With r2SCAN, we obtain for ThTlF5 (P21/c) a bulk over shear modulus of 2.30, a longitudinal sound speed of 3.01 km/s, a transverse sound speed of 1.58 km/s, a mean sound speed of 1.77 km/s, a Debye temperature of 207 K and a minimum lattice thermal conductivity of 0.53 W/(m K).
With r2SCAN, we obtain for La2VIr3Ge4 (P-4m2) (remark: metallic, and in good metals electrons carry most of the heat) a bulk over shear modulus of 3.37, a longitudinal sound speed of 4.36 km/s, a transverse sound speed of 2.01 km/s, a mean sound speed of 2.26 km/s, a Debye temperature of 252 K and a minimum lattice thermal conductivity of 0.65 W/(m K).
Calculations on RhMgSm4 (F-43m) with r2SCAN (remark: metallic, and in good metals electrons carry most of the heat) yield a bulk over shear modulus of 2.16, a longitudinal sound speed of 3.45 km/s, a transverse sound speed of 1.84 km/s, a mean sound speed of 2.06 km/s, a Debye temperature of 201 K and a minimum lattice thermal conductivity of 0.43 W/(m K).
With r2SCAN, we obtain for BiCu4Ba2Sb3 (P-4m2) (remark: metallic, and in good metals electrons carry most of the heat) a bulk over shear modulus of 2.17, a longitudinal sound speed of 3.62 km/s, a transverse sound speed of 1.94 km/s, a mean sound speed of 2.16 km/s, a Debye temperature of 223 K and a minimum lattice thermal conductivity of 0.50 W/(m K).
With r2SCAN+U, we obtain for TiNiBi2O6 (R3) a bulk over shear modulus of 2.27, a longitudinal sound speed of 4.64 km/s, a transverse sound speed of 2.44 km/s, a mean sound speed of 2.73 km/s, a Debye temperature of 351 K and a minimum lattice thermal conductivity of 0.99 W/(m K).
With r2SCAN, we obtain for Zn5Cu4Hf (P4/mmm) (remark: metallic, and in good metals electrons carry most of the heat) a bulk over shear modulus of 3.51, a longitudinal sound speed of 4.37 km/s, a transverse sound speed of 1.99 km/s, a mean sound speed of 2.24 km/s, a Debye temperature of 280 K and a minimum lattice thermal conductivity of 0.82 W/(m K).
With r2SCAN+rVV10, we obtain for Rh3LaBa7 (R3m) (remark: metallic, and in good metals electrons carry most of the heat) a bulk over shear modulus of 2.02, a longitudinal sound speed of 2.17 km/s, a transverse sound speed of 1.18 km/s, a mean sound speed of 1.32 km/s, a Debye temperature of 111 K and a minimum lattice thermal conductivity of 0.20 W/(m K).
Calculations on BaTiAs2O8 (C2/m) with r2SCAN yield a bulk over shear modulus of 1.45, a longitudinal sound speed of 5.09 km/s, a transverse sound speed of 3.05 km/s, a mean sound speed of 3.38 km/s, a Debye temperature of 410 K and a minimum lattice thermal conductivity of 1.0 W/(m K).
Calculations on IrNbB3 (Cmcm) with r2SCAN (remark: metallic, and in good metals electrons carry most of the heat) yield a bulk over shear modulus of 1.91, a longitudinal sound speed of 6.99 km/s, a transverse sound speed of 3.88 km/s, a mean sound speed of 4.32 km/s, a Debye temperature of 606 K and a minimum lattice thermal conductivity of 1.8 W/(m K).
Calculations on CuRh3Cr2 (P4/mmm) with r2SCAN (remark: metallic, and in good metals electrons carry most of the heat) yield a bulk over shear modulus of 2.12, a longitudinal sound speed of 5.67 km/s, a transverse sound speed of 3.05 km/s, a mean sound speed of 3.41 km/s, a Debye temperature of 428 K and a minimum lattice thermal conductivity of 1.2 W/(m K).
With r2SCAN, we obtain for RuFe4Mo (F-43m) (remark: metallic, and in good metals electrons carry most of the heat) a bulk over shear modulus of 2.22, a longitudinal sound speed of 5.83 km/s, a transverse sound speed of 3.09 km/s, a mean sound speed of 3.46 km/s, a Debye temperature of 442 K and a minimum lattice thermal conductivity of 1.2 W/(m K).
With r2SCAN, we obtain for Pr3RuO7 (Amm2) a bulk over shear modulus of 1.92, a longitudinal sound speed of 5.31 km/s, a transverse sound speed of 2.95 km/s, a mean sound speed of 3.28 km/s, a Debye temperature of 402 K and a minimum lattice thermal conductivity of 1.1 W/(m K).
With r2SCAN, we obtain for Pd3Rb2S4 (Fddd) a bulk over shear modulus of 2.43, a longitudinal sound speed of 2.99 km/s, a transverse sound speed of 1.54 km/s, a mean sound speed of 1.73 km/s, a Debye temperature of 176 K and a minimum lattice thermal conductivity of 0.40 W/(m K).
With r2SCAN, we obtain for YZrRu6B4 (Pmmm) (remark: metallic, and in good metals electrons carry most of the heat) a bulk over shear modulus of 2.24, a longitudinal sound speed of 6.69 km/s, a transverse sound speed of 3.54 km/s, a mean sound speed of 3.95 km/s, a Debye temperature of 503 K and a minimum lattice thermal conductivity of 1.4 W/(m K).
Calculations on Sc6O2N (R-3) with r2SCAN (remark: metallic, and in good metals electrons carry most of the heat) yield a bulk over shear modulus of 1.55, a longitudinal sound speed of 7.41 km/s, a transverse sound speed of 4.36 km/s, a mean sound speed of 4.83 km/s, a Debye temperature of 573 K and a minimum lattice thermal conductivity of 1.4 W/(m K).
Calculations on GaPdMg2 (P63/mmc) with r2SCAN (remark: metallic, and in good metals electrons carry most of the heat) yield a bulk over shear modulus of 1.83, a longitudinal sound speed of 5.17 km/s, a transverse sound speed of 2.91 km/s, a mean sound speed of 3.23 km/s, a Debye temperature of 368 K and a minimum lattice thermal conductivity of 0.89 W/(m K).
With r2SCAN, we obtain for Pd6MnTa (P4/mmm) (remark: metallic, and in good metals electrons carry most of the heat) a bulk over shear modulus of 2.19, a longitudinal sound speed of 5.00 km/s, a transverse sound speed of 2.66 km/s, a mean sound speed of 2.98 km/s, a Debye temperature of 359 K and a minimum lattice thermal conductivity of 0.94 W/(m K).
Calculations on MnRu3 (P63/mmc) with r2SCAN (remark: metallic, and in good metals electrons carry most of the heat) yield a bulk over shear modulus of 1.77, a longitudinal sound speed of 6.11 km/s, a transverse sound speed of 3.47 km/s, a mean sound speed of 3.85 km/s, a Debye temperature of 482 K and a minimum lattice thermal conductivity of 1.3 W/(m K).
With r2SCAN, we obtain for Sc5Sb3S (P63/mcm) (remark: metallic, and in good metals electrons carry most of the heat) a bulk over shear modulus of 1.61, a longitudinal sound speed of 5.39 km/s, a transverse sound speed of 3.14 km/s, a mean sound speed of 3.48 km/s, a Debye temperature of 374 K and a minimum lattice thermal conductivity of 0.85 W/(m K).
With r2SCAN, we obtain for Al7Ag2Y2Sr (R-3m) (remark: metallic, and in good metals electrons carry most of the heat) a bulk over shear modulus of 1.41, a longitudinal sound speed of 5.87 km/s, a transverse sound speed of 3.54 km/s, a mean sound speed of 3.91 km/s, a Debye temperature of 429 K and a minimum lattice thermal conductivity of 0.97 W/(m K).
Calculations on AlSc3O6 (Cmc21) with r2SCAN yield a bulk over shear modulus of 2.33, a longitudinal sound speed of 8.39 km/s, a transverse sound speed of 4.39 km/s, a mean sound speed of 4.91 km/s, a Debye temperature of 659 K and a minimum lattice thermal conductivity of 1.9 W/(m K).
Calculations on BiPdGd (F-43m) with r2SCAN+rVV10 yield a bulk over shear modulus of 2.10, a longitudinal sound speed of 3.72 km/s, a transverse sound speed of 2.01 km/s, a mean sound speed of 2.24 km/s, a Debye temperature of 228 K and a minimum lattice thermal conductivity of 0.50 W/(m K).
Calculations on Bi2CaO5 (Pbca) with r2SCAN yield a bulk over shear modulus of 2.02, a longitudinal sound speed of 4.31 km/s, a transverse sound speed of 2.35 km/s, a mean sound speed of 2.62 km/s, a Debye temperature of 314 K and a minimum lattice thermal conductivity of 0.81 W/(m K).
With r2SCAN+rVV10, we obtain for C24H18CuN2O8 (P-1) a bulk over shear modulus of 2.52, a longitudinal sound speed of 4.23 km/s, a transverse sound speed of 2.16 km/s, a mean sound speed of 2.42 km/s, a Debye temperature of 331 K and a minimum lattice thermal conductivity of 1.0 W/(m K).
Calculations on GaCo3Mg2 (P63/mmc) with r2SCAN (remark: metallic, and in good metals electrons carry most of the heat) yield a bulk over shear modulus of 1.82, a longitudinal sound speed of 5.87 km/s, a transverse sound speed of 3.30 km/s, a mean sound speed of 3.68 km/s, a Debye temperature of 455 K and a minimum lattice thermal conductivity of 1.2 W/(m K).
With r2SCAN+rVV10, we obtain for Ba3FeUSe6 (R-3c) a bulk over shear modulus of 1.77, a longitudinal sound speed of 3.77 km/s, a transverse sound speed of 2.14 km/s, a mean sound speed of 2.38 km/s, a Debye temperature of 232 K and a minimum lattice thermal conductivity of 0.48 W/(m K).
Calculations on C2H14B2N2 (P21/c) with r2SCAN+rVV10 yield a bulk over shear modulus of 2.07, a longitudinal sound speed of 4.28 km/s, a transverse sound speed of 2.32 km/s, a mean sound speed of 2.59 km/s, a Debye temperature of 387 K and a minimum lattice thermal conductivity of 1.3 W/(m K).
With r2SCAN+U, we obtain for FeCaBa2O6 (Fm-3m) (remark: metallic, and in good metals electrons carry most of the heat) a bulk over shear modulus of 1.91, a longitudinal sound speed of 6.02 km/s, a transverse sound speed of 3.34 km/s, a mean sound speed of 3.72 km/s, a Debye temperature of 460 K and a minimum lattice thermal conductivity of 1.2 W/(m K).
With r2SCAN+U, we obtain for double perovskite MoCrCa2O6 a bulk over shear modulus of 1.99, a longitudinal sound speed of 8.00 km/s, a transverse sound speed of 4.39 km/s, a mean sound speed of 4.90 km/s, a Debye temperature of 650 K and a minimum lattice thermal conductivity of 1.9 W/(m K).
Calculations on ternary skutterudite Co2Ge3Se3 with r2SCAN yield a bulk over shear modulus of 1.34, a longitudinal sound speed of 5.65 km/s, a transverse sound speed of 3.45 km/s, a mean sound speed of 3.81 km/s, a Debye temperature of 435 K and a minimum lattice thermal conductivity of 1.0 W/(m K).
Calculations on Al3Bi5Cl12 (R-3c) with r2SCAN+rVV10 yield a bulk over shear modulus of 3.65, a longitudinal sound speed of 2.52 km/s, a transverse sound speed of 1.13 km/s, a mean sound speed of 1.27 km/s, a Debye temperature of 122 K and a minimum lattice thermal conductivity of 0.28 W/(m K).
Calculations on Bi3Mg3La (R-3) with r2SCAN+rVV10 yield a bulk over shear modulus of 1.55, a longitudinal sound speed of 3.34 km/s, a transverse sound speed of 1.97 km/s, a mean sound speed of 2.18 km/s, a Debye temperature of 204 K and a minimum lattice thermal conductivity of 0.40 W/(m K).